DFT results

UIr3 [Pm-3m] by GGA-PBEsol => calculated E_gap 0.0 eV; vs experiment: band gap = 0 eV (AuCu3 type, a metal, no gap)
SnZnF6 [R-3] by GGA-PBEsol => calculated E_gap 3.6 eV
C5H10CdN4O4S2 [P212121], at 6 GPa by mTASK => calculated E_gap 5.3 eV
Fe4Sb5O13 [P-1], on the lattice of Fe4As5O13 by mBEEF => calculated E_gap 0.0 eV